The Bi$_{Se}$ defect in SnCdCu$_2$S$_2$Se$_2$ (space group #42) (1 in 8) was studied in DFT (LDA) (remark: doubtful: it includes the strain energy of another functional's geometry), where its substitution energy E$_{sub}$ equals 1.8 eV.
Within DFT-HSE06, the Cr$_{Al}$ defect (6-fold site) in delta-Ni$_2$Al$_3$ (space group #164) (1 in 18) is found to have a substitution energy E$_{sub}$ of 2.2 eV.
Al substituting for Si (site 2 of 2) in W2TiSi2C5 (space group P3m1) (1 in 8) was studied in DFT-r2SCAN, where its substitution energy E$_{sub}$ equals -0.4 eV.
Within r2SCAN+D4, the Ag$_{Zn}$ defect (site 1 of 2) in Zn$_3$BeO$_4$ (space group #31) (1 in 12) is found to have a substitution energy E$_{sub}$ of 4.0 eV.
The As$_{O}$ defect (next to 2 Ge and 1 Si) in GeSiO$_4$ (space group #65) (1 in 32) was studied in DFT-r2SCAN, where its substitution energy E$_{sub}$ equals 10.3 eV.
The Sn$_{V}$ defect in alpha-V$_2$Zn$_3$O$_8$ (1 in 4) was studied in vdW-DF2 (remark: doubtful: it includes the strain energy of another functional's geometry), where its substitution energy E$_{sub}$ equals 6.0 eV.
I substituting for At in FrAt (space group Pm-3m) (1 in 16) was studied in PET-MAD-S 1.6 (machine-learned potential), where its substitution energy E$_{sub}$ equals -0.5 eV.
Within PET-OMat-S (machine-learned potential), the Cr$_{Pd}$ defect in pyrite-type PdN$_2$ (1 in 16) is found to have a substitution energy E$_{sub}$ of -1.1 eV.
The Mn$_{Cu}$ defect in L12 Cu$_3$Au (1 in 24) was studied in DFT-HSE06, where its substitution energy E$_{sub}$ equals -0.3 eV.
The As$_{Si}$ defect (site 2 of 3) in Ge$_2$Si$_3$ (space group #119) (1 in 18) was studied in SCAN+rVV10 (remark: doubtful: it includes the strain energy of another functional's geometry), where its substitution energy E$_{sub}$ equals 0.6 eV.
Within MS1, Ti substituting for In in InGaAlSb3 (space group P2) (1 in 4) (remark: doubtful: it includes the strain energy of another functional's geometry) is found to have a substitution energy E$_{sub}$ of 0.7 eV.
A vanadium-on-nickel substitution in CuAl2-type NiTa$_2$ (space group #140) (1 in 8) was studied in DFT-r2SCAN, where its substitution energy E$_{sub}$ equals 1.5 eV.
The Cu$_{Au}$ defect (next to 11 Au and 1 Ti) in Au$_8$Ti (space group #139) (1 in 24) was studied in DFT-PBEsol, where its substitution energy E$_{sub}$ equals 0.1 eV.
The Te$_{Se}$ defect (site 2 of 2) in Ti$_3$S$_4$Se$_2$ (space group #156) (1 in 8) was studied in SG4 (remark: doubtful: it includes the strain energy of another functional's geometry), where its substitution energy E$_{sub}$ equals 0.6 eV.
The Cr$_{Pt}$ defect in A15 PtNb$_3$ (1 in 8) was studied in r2SCAN+rVV10, where its substitution energy E$_{sub}$ equals 1.7 eV.
Within DFT-HSE06, Sb substituting for Ni (site 2 of 2) in CaNi4O8 (space group R-3m) (1 in 8) is found to have a substitution energy E$_{sub}$ of -2.4 eV.
Within vdW-DF3-opt1, the Bi$_{P}$ defect (site 3 of 3) in In$_4$P$_2$AsSb (space group #25) (1 in 8) is found to have a substitution energy E$_{sub}$ of 0.6 eV.
Within SOGGA, the Ga$_{Ta}$ defect in CoTa$_2$ (space group #140) (1 in 16) (remark: doubtful: it includes the strain energy of another functional's geometry) is found to have a substitution energy E$_{sub}$ of 0.4 eV.
The Pb$_{Bi}$ defect (site 2 of 2) in InBi$_2$ScO$_6$ (space group #146) (1 in 8) was studied in AM05 (remark: doubtful: it includes the strain energy of another functional's geometry), where its substitution energy E$_{sub}$ equals 1.1 eV.
The Sb$_{Ge}$ defect in TiZr$_2$GeO$_8$ (space group #82) (1 in 4) was studied in PET-OMat-S (machine-learned potential), where its substitution energy E$_{sub}$ equals 2.0 eV.
The Si$_{S}$ defect (site 3 of 3) in PdTa$_2$S$_6$ (space group #12) (1 in 18) was studied in r2SCAN+D3(BJ), where its substitution energy E$_{sub}$ equals 2.8 eV.
Within DFT-PBEsol, the Sb$_{Nb}$ defect in layered NbLiO$_2$ (1 in 8) is found to have a substitution energy E$_{sub}$ of 6.2 eV.
Within rVV10, the Mo$_{Ta}$ defect (site 1 of 2) in 6R-TaS$_2$ (1 in 8) is found to have a substitution energy E$_{sub}$ of 1.4 eV.
Within MACE-MPA-0 (machine-learned potential), the Sn$_{Si}$ defect (site 2 of 2) in Y$_2$Mg$_3$Si$_3$N$_8$ (space group #6) (1 in 6) is found to have a substitution energy E$_{sub}$ of 3.4 eV.
Within DFT-r2SCAN, the In$_{Zn}$ defect in Al$_2$Zn$_2$MgBa (space group #164) (1 in 8) is found to have a substitution energy E$_{sub}$ of 0.0 eV.
Within PET-OMat-S (machine-learned potential), the Zn$_{Al}$ defect in AlLaCa$_2$N (space group #10) (1 in 6) is found to have a substitution energy E$_{sub}$ of 0.2 eV.
A vanadium-on-silicon substitution in Ni$_2$ZrSi$_2$ (space group #139) (1 in 10) was studied in SevenNet-0 (machine-learned potential), where its substitution energy E$_{sub}$ equals 2.1 eV.
The Cd$_{In}$ defect (next to 2 In and 8 Sb) in In$_6$AsSb$_5$ (space group #99) (1 in 12) was studied in DFT-PBEsol, where its substitution energy E$_{sub}$ equals 0.0 eV.
Within rev-vdW-DF2, Nb substituting for Ti (6-fold site) in Ti2Ni (space group Fd-3m) (1 in 16) (remark: doubtful: it includes the strain energy of another functional's geometry) is found to have a substitution energy E$_{sub}$ of 0.5 eV.
The Ge$_{Al}$ defect in Al$_4$CuPd$_2$ (space group #123) (1 in 16) was studied in DFT-HSE06, where its substitution energy E$_{sub}$ equals 0.9 eV.
Within optB88-vdW, the Ni$_{Cu}$ defect (site 1 of 4) in Sn$_5$Cu$_4$Au$_2$Pd (space group #156) (1 in 12) (remark: doubtful: it includes the strain energy of another functional's geometry) is found to have a substitution energy E$_{sub}$ of -0.4 eV.
The Cu$_{Ag}$ defect in Al$_4$AgYGe$_2$ (space group #166) (1 in 4) was studied in DFT-HSE06, where its substitution energy E$_{sub}$ equals -0.7 eV.